Simulation summary

DFT-r2SCAN predicts that LaIr3Pd2 [P6/mmm] has a field gradient Vzz (Ir) of -12.0 ×10²¹ V/m² and a field gradient's asymmetry (Ir) of 0.08. DFT-r2SCAN predicts that Pd4Pt2Bi [C2/m] has a field gradient Vzz (Pt) of 4.16 ×10²¹ V/m² and a field gradient's asymmetry (Pt) of 0.24. DFT-r2SCAN predicts that Zr2Pd9Au [P4/mmm] has a field gradient Vzz (Au) of 4.11 ×10²¹ V/m², a field gradient's asymmetry (Au) of 0.00, a quadrupole coupling size (Au) of 54.4 MHz and a highest NQR line (Au) of 27.2 MHz. DFT-r2SCAN gives HfNiPtZn [I-4m2] a field gradient Vzz (Pt) of -13.5 ×10²¹ V/m² and a field gradient's asymmetry (Pt) of 0.00. DFT-r2SCAN gives La3NiIr [C2/m] a field gradient Vzz (Ir) of -17.9 ×10²¹ V/m² and a field gradient's asymmetry (Ir) of 0.48. DFT-r2SCAN gives Y2PdAu3Ge4 [P-4m2] a field gradient Vzz (Pd) of -0.90 ×10²¹ V/m², a quadrupole coupling size (Pd) of 14.3 MHz and a highest NQR line (Pd) of 4.29 MHz. DFT-r2SCAN predicts that Mg2Ni2AuZn5 [P4/mbm] has a field gradient Vzz (Au) of -3.40 ×10²¹ V/m², a field gradient's asymmetry (Au) of 0.00, a quadrupole coupling size (Au) of 44.9 MHz and a highest NQR line (Au) of 22.5 MHz. DFT-r2SCAN gives V4Pt5Au [P4/mmm] a field gradient Vzz (Au) of 9.85 ×10²¹ V/m², a field gradient's asymmetry (Au) of 0.00, a quadrupole coupling size (Au) of 130 MHz and a highest NQR line (Au) of 65.2 MHz. DFT-r2SCAN gives Ir2TiGe [I4/mmm] a field gradient Vzz (Ir) of 4.10 ×10²¹ V/m², a field gradient's asymmetry (Ir) of 0.00, a quadrupole coupling size (Ir) of 80.9 MHz and a highest NQR line (Ir) of 40.4 MHz. r2SCAN+rVV10 gives Rb2AuCdO [P21/m] a field gradient Vzz (Au) of -33.1 ×10²¹ V/m², a field gradient's asymmetry (Au) of 0.36, a quadrupole coupling size (Au) of 438 MHz and a highest NQR line (Au) of 224 MHz. DFT-r2SCAN predicts that HfRhIrCu [Pmmm] has a field gradient Vzz (Ir) of -12.8 ×10²¹ V/m², a field gradient's asymmetry (Ir) of 0.73, a quadrupole coupling size (Ir) of 253 MHz and a highest NQR line (Ir) of 137 MHz. DFT-r2SCAN predicts that La2RhAuGa [P21/m] has a field gradient Vzz (Au) of 17.1 ×10²¹ V/m², a field gradient's asymmetry (Au) of 0.19, a quadrupole coupling size (Au) of 226 MHz and a highest NQR line (Au) of 114 MHz. DFT-r2SCAN gives CoRu4Ir4 [I4/mmm] a field gradient Vzz (Ir) of 3.96 ×10²¹ V/m², a field gradient's asymmetry (Ir) of 0.39, a quadrupole coupling size (Ir) of 78.2 MHz and a highest NQR line (Ir) of 40.1 MHz. DFT-r2SCAN predicts that Ni9PtGe2 [P4/mmm] has a field gradient Vzz (Pt) of 1.42 ×10²¹ V/m² and a field gradient's asymmetry (Pt) of 0.00. DFT-r2SCAN predicts that Sr3Au6Ge2Si [P-3m1] has a field gradient Vzz (Au) of -35.1 ×10²¹ V/m², a field gradient's asymmetry (Au) of 0.03, a quadrupole coupling size (Au) of 464 MHz and a highest NQR line (Au) of 232 MHz. DFT-r2SCAN gives AuIn [Pnma] a field gradient Vzz (Au) of -7.88 ×10²¹ V/m², a field gradient's asymmetry (Au) of 0.71, a quadrupole coupling size (Au) of 104 MHz and a highest NQR line (Au) of 56.3 MHz. r2SCAN+rVV10 gives Hg(PF6)Br [P1] a field gradient Vzz (Hg) of -31.9 ×10²¹ V/m², a field gradient's asymmetry (Hg) of 0.33, a quadrupole coupling size (Hg) of 299 MHz and a highest NQR line (Hg) of 152 MHz. r2SCAN+rVV10 gives RbOsH2Cl8 [P-1] a field gradient Vzz (Os) of 6.24 ×10²¹ V/m² and a field gradient's asymmetry (Os) of 0.97. r2SCAN+rVV10 gives AuGeBi [C2] a field gradient Vzz (Au) of 29.1 ×10²¹ V/m², a field gradient's asymmetry (Au) of 0.17, a quadrupole coupling size (Au) of 385 MHz and a highest NQR line (Au) of 193 MHz. r2SCAN+rVV10 gives BaHgGeSe4 [Ama2] a field gradient Vzz (Hg) of -23.4 ×10²¹ V/m² and a field gradient's asymmetry (Hg) of 0.59. DFT-r2SCAN predicts that Sr2Pt2Au [Immm] has a field gradient Vzz (Pt) of 33.2 ×10²¹ V/m² and a field gradient's asymmetry (Pt) of 0.65. DFT-r2SCAN gives Zr3NiPt2ZnIn2 [Amm2] a field gradient Vzz (Pt) of 34.2 ×10²¹ V/m² and a field gradient's asymmetry (Pt) of 0.32. DFT-r2SCAN gives Ru2Rh6Pt [C2/m] a field gradient Vzz (Pt) of -1.38 ×10²¹ V/m² and a field gradient's asymmetry (Pt) of 0.06. DFT-r2SCAN predicts that Pd3Au [I4/mmm] has a field gradient Vzz (Au) of 1.30 ×10²¹ V/m², a field gradient's asymmetry (Au) of 0.00, a quadrupole coupling size (Au) of 17.1 MHz and a highest NQR line (Au) of 8.57 MHz. DFT-r2SCAN gives CrCoPt2 [P4/mmm] a field gradient Vzz (Pt) of 10.2 ×10²¹ V/m² and a field gradient's asymmetry (Pt) of 0.48. DFT-r2SCAN predicts that Tl3Ca2HgF9 [P-3m1] has a field gradient Vzz (Hg) of 3.28 ×10²¹ V/m² and a field gradient's asymmetry (Hg) of 0.00. DFT-r2SCAN predicts that Zr3Pd2Pt [P21/m] has a field gradient Vzz (Pt) of 25.1 ×10²¹ V/m² and a field gradient's asymmetry (Pt) of 0.23. DFT-r2SCAN predicts that Ca8IrAu2 [Cm] has a field gradient Vzz (Ir) of 4.92 ×10²¹ V/m², a field gradient's asymmetry (Ir) of 0.90, a quadrupole coupling size (Ir) of 97.1 MHz, a highest NQR line (Ir) of 54.8 MHz, a field gradient Vzz (Au) of -18.1 ×10²¹ V/m² and a field gradient's asymmetry (Au) of 0.77. DFT-r2SCAN predicts that ZrFeIr4Zn2 [P4/mmm] has a field gradient Vzz (Ir) of -3.97 ×10²¹ V/m², a field gradient's asymmetry (Ir) of 0.59, a quadrupole coupling size (Ir) of 78.2 MHz and a highest NQR line (Ir) of 41.3 MHz. DFT-r2SCAN predicts that V2IrN [R-3m] has a field gradient Vzz (Ir) of -13.8 ×10²¹ V/m² and a field gradient's asymmetry (Ir) of 0.00. DFT-r2SCAN gives Fe2IrGa [P4/mmm] a field gradient Vzz (Ir) of -25.1 ×10²¹ V/m², a field gradient's asymmetry (Ir) of 0.00, a quadrupole coupling size (Ir) of 494 MHz and a highest NQR line (Ir) of 247 MHz. DFT-r2SCAN gives BaPt2GaSn [P4/nmm] a field gradient Vzz (Sn) of 0.14 ×10²¹ V/m².